DFT results

Q: What does HSE12s give for the (100) surface of RbBaBr3 in Pmmn (9.8 Å film) (remark: doubtful: it includes the strain energy of another functional's geometry)?
A: The specific surface energy is 0.21 J/m2.

Task: estimate the PBEsol result for a (101)-oriented surface of PdLa2O2 in #139 (11.3 Å film).
Answer: specific surface energy 0.59 J/m2

Task: estimate the r2SCAN result for a (11-20)-oriented surface of SrNa2O2 in #164 (11.2 Å film).
Answer: specific surface energy 0.94 J/m2

Task: estimate the r2SCAN result for a (100)-oriented surface of AlInPAs in #31 (4.1 Å film).
Answer: specific surface energy 0.63 J/m2

Q: What does PBEsol give for a (110)-oriented surface of Al5AgNi4 in #123 (4.1 Å film)?
A: The specific surface energy is 1.65 J/m2.

Task: estimate the r2SCAN result for a (110)-oriented surface of Ag2PdF5 in #15 (9.6 Å film) (remark: doubtful: it includes the strain energy of another functional's geometry).
Answer: specific surface energy 0.37 J/m2

Task: estimate the optB86b-vdW result for a (110)-oriented surface of Al (aluminum) in #139 (10.0 Å film) (remark: doubtful: it includes the strain energy of another functional's geometry).
Answer: specific surface energy 1.08 J/m2
Experiment gives Al (fcc, Fm-3m) a mean surface energy of 1.14 J/m².

Q: What does WC give for a (010)-oriented surface of PtIrGe2 in #11 (7.4 Å film) (remark: doubtful: it includes the strain energy of another functional's geometry)?
A: The specific surface energy is 1.72 J/m2.

Task: estimate the HSE06 result for a (110)-oriented surface of SnTiS3Se in #44 (10.1 Å film) (remark: doubtful: it includes the strain energy of another functional's geometry).
Answer: specific surface energy 0.28 J/m2

Task: estimate the PBEsol result for a (10-10)-oriented surface of AlZn2Pt4La in #166 (6.2 Å film).
Answer: specific surface energy 1.57 J/m2

Task: estimate the r2SCAN result for the (100) surface of Nb4W5 in I4/mmm (14.4 Å film).
Answer: specific surface energy 3.78 J/m2

Q: What does PET-OMat-S (machine-learned potential) give for the (110) surface of RhNi4 in I4/m (11.9 Å film)?
A: The specific surface energy is 2.37 J/m2.

Task: estimate the PBEsol result for a (10-10)-oriented surface of AlCoF6 in #148 (7.2 Å film).
Answer: specific surface energy 0.57 J/m2

Task: estimate the LDA result for the (100) surface of Au3Sn2Bi in P21/m (14.4 Å film) (remark: doubtful: it includes the strain energy of another functional's geometry).
Answer: specific surface energy 0.75 J/m2

Task: estimate the r2SCAN result for a (11-20)-oriented surface of InCuAgAu in #156 (8.9 Å film).
Answer: specific surface energy 0.61 J/m2

Task: estimate the LDA result for a (001)-oriented surface of BiRuPb2O6 in #14 (12.5 Å film) (remark: not the ground state; doubtful: it includes the strain energy of another functional's geometry).
Answer: specific surface energy 0.95 J/m2